First-principles data

scalar-relativistic r²SCAN run on an isolated pair of neutral Cs and Bi atoms, lowest electronic state found, classical scattering by the repulsive part of the potential, Bi striking Cs at rest, by laboratory energy (remark: not checked against measurements) finished: nuclear stopping cross section (at 257 eV) = 820 eV Å², nuclear stopping cross section (at 772 eV) = 1550 eV Å², nuclear stopping cross section (at 2572 eV) = 2960 eV Å², nuclear stopping cross section (at 7717 eV) = 4900 eV Å²
harmonic transition-state theory on optB88-vdW//rev-vdW-DF2 run on elementary step H2O* + * → OH* + H* on RuAl(100) with Al termination (remark: the same calculation in rev-vdW-DF2 missed its lab check on barriers) finished: log10 of the forward rate constant in s⁻¹ (200 °C) = 9.8, log10 of the forward rate constant in s⁻¹ (300 °C) = 10.3, log10 of the forward rate constant in s⁻¹ (400 °C) = 10.6, log10 of the backward rate constant in s⁻¹ (300 °C, per site at unit coverages) = 0.2, log10 of the reaction probability per collision from the gas (300 °C) = -0.4
r²SCAN+rVV10 run on Zn-Si co-doped wurtzite GaN with 25% Zn and 25% Si on the cation sites, no applied stress, one SQS realization with cell contents Ga24Zn12Si12N48 finished: mean Bader charge of Ga = 1.68 e, mean Bader charge of Zn = 1.13 e, mean Bader charge of Si = 3.14 e, mean Bader charge of N = -1.91 e
PBEsol ΔSCF on r²SCAN+rVV10 geometries run on hydroxylated α-Al2O3(0001), with 15.3 bridging OH per nm², Zr atom (bonded to 4 N, and to O of the surface) of intact adsorbed Zr(NMe2)4, coverage 0.73 per nm² (remark: not checked against measurements; less sure for a transition metal in a compound) finished: core-level Zr 3d5/2 binding-energy shift (relative to Zr bonded to 4 N in gaseous Zr(NMe2)4) = -0.43 eV
transition-state theory on HSE06-D3(BJ)//r²SCAN+rVV10 run on OH-terminated amorphous TiO2 (4.1 OH nm⁻²), MoO2Cl2 adsorbed on a full inhibitor layer of ethanol (bound by EtOH + OH* → C2H5O* + H2O; 4.1 per nm²), 1.46 nm² surface unit cell (remark: not checked against measurements; one patch of a glass that a learned potential made; with estimated vibrations) finished: Arrhenius activation energy of molecular desorption (400 °C) = 1.07 eV, log10 of the rate constant of molecular desorption in s⁻¹ (250 °C) = 7.5, log10 of the rate constant of molecular desorption in s⁻¹ (400 °C) = 9.9, log10 of the rate constant of molecular desorption in s⁻¹ (550 °C) = 11.3
HSE06 ΔSCF on r²SCAN+rVV10 geometries run on bare amorphous InGaZnO4, surface Ga atom (bonded to 3 O, and to W of the adsorbate; 1.8 Å below the adsorbate-free surface's top heavy atom) beside intact adsorbed W(CO)6, coverage 0.86 per nm² (remark: its lab check passed, but had no case like this; one small patch, and a learned potential made the glass; its calibration, in a metal, may not carry over; a bond of the surface opens) finished: core-level Ga 2p3/2 binding energy (from the vacuum level of the adsorbate-free surface, calibrated to one measured line) = 1123.12 eV
optB88-vdW//rev-vdW-DF2 run on reaction Ru(PhEt)(chd)* → Ru(cyclo[C(CHCH3)CHCHCHCHCH])(chd)* + H* on Ru(0001) precovered with 3.8 NH per nm², 1.59 nm² cell, PhEt: ethylbenzene, chd: 1,3-cyclohexadiene (remark: the same calculation in rev-vdW-DF2 missed its lab check on clean surfaces' barriers; any barrier to entering the layer is left out) finished: energy of the transition state relative to the gas-phase reactant = -0.74 eV
rev-vdW-DF2 run on reaction MoCp(CO)2(NO)(g) + 11/3 O3(g) → Mo(s) + 7 CO2(g) + 5/2 H2(g) + 1/2 N2(g) (remark: this method missed its lab check, putting depositions too far uphill) finished: electronic reaction energy = -28.54 eV, reaction free energy with each gas at 1 bar (200 °C) = -31.92 eV, reaction free energy with each gas at 1 bar (300 °C) = -32.57 eV, reaction free energy with each gas at 1 bar (400 °C) = -33.21 eV
r²SCAN-D4//ωB97X-D3(BJ) run on gas-phase dissociative ionization e⁻ + GaCl3(NCMe) → GaCl3 + MeCN⁺ + 2 e⁻, NCMe: acetonitrile (remark: not checked against measurements) finished: thermochemical threshold energy at 0 K = 12.61 eV
PBEsol on HSE06 geometries run on wurtzite AlN (space group P63mc, #186), Si_N defect, charge +1, spin 1, about Cs symmetry, nucleus: Al with 3 N at 1.84 to 1.87 Å and 1 Si at 2.31 Å, 2.31 Å from the atom with the most spin, mean of 2 alike (remark: the isotropic part lacks core polarization) finished: isotropic ²⁷Al hyperfine coupling a = 30.7 MHz, axial ²⁷Al hyperfine coupling b (A∥ = a + 2b) = 7.80 MHz
harmonic transition-state theory on rev-vdW-DF2 run on elementary step CH3NC(CH3)NCH2* + O* → CH3NC(CH3)NCH* + OH* on Co(0001) (remark: this method missed its lab check on barriers) finished: log10 of the forward rate constant in s⁻¹ (200 °C, per site at unit coverages) = 4.2, log10 of the forward rate constant in s⁻¹ (300 °C, per site at unit coverages) = 5.8, log10 of the forward rate constant in s⁻¹ (400 °C, per site at unit coverages) = 6.9, log10 of the backward rate constant in s⁻¹ (300 °C, per site at unit coverages) = 6.0
r²SCAN+rVV10 run on La substituting for Zr paired with an O vacancy at the 180° domain wall on (010) in polar orthorhombic (Pca2₁) ZrO2, Pbca-like DW, reversed tetragonal mode, in-register polar layers, q = +1, pair at nonpolar parent positions (0, 0, 0) and (-0.25, -0.25, -0.25), O site (CN = 3), ADW = 54 Å² per pair (remark: not checked against measurements; the defect changes its form as the wall passes; uncorrected for its images' field, which can attract the wall) finished: size of its energy difference between the two domains = 1.290 eV
HSE06 run on amorphous InGaZnO4 with an amorphous SiO2 overlayer (model #2), O atom (bonded to 1 H at 0.97 Å and 2 Ga at 1.95 Å; bonded to the added H; 4.1 Å into the amorphous InGaZnO4 from the interface) at N on O's site with added H (charge +4; spin moment 2 μB; 2.6 Å into the amorphous InGaZnO4 from the interface) in a stack (remark: one small model of the interface; includes a wider rearrangement of the stack) finished: intrinsic-atomic-orbital (IAO) charge of O (ground state) = -0.72 e
HSE06-D3//r²SCAN+rVV10 run on atomic F adsorbed on α-cristobalite SiO2(101) with 4.9 Si-H per nm², coverage 0.61 per nm², reacted: on 1 Si, H came loose from the slab, and in the surface 1 Si-H bond opened (remark: not checked against measurements; other products may be lower) finished: reactive adsorption energy from the gas (negative if exothermic) = -2.80 eV
HSE06 run on HfZrO4 (space group P-1), interstitial Fe, an ordered alloy (remark: a lower state may be missing; this method missed its lab check on levels) finished: zero phonon line (hole capture at charge +1) = 3.43 eV, relaxation energy (hole capture at charge +1) = 0.95 eV, emission peak if radiative (hole capture at charge +1) = 2.48 eV, emission width at 300 K (hole capture at charge +1) = 0.63 eV
r²SCAN+rVV10 run on V_O near the a-HfO2/a-InGaZnO4 interface, 0.5 Å into the amorphous InGaZnO4 from interface 2, total charge 0, reaction: the O vacancy + H2 → 2 H on its cations (remark: one path at one site in one model; the H2 is bound to the site; not checked against measurements) finished: reverse barrier = 0.61 eV